gaseous tin tetraiodide (SnI4), I atom (bonded to Sn; one of 4 alike), single molecule in vacuum; r2SCAN+rVV10; I–Sn bond length 2.68 angstrom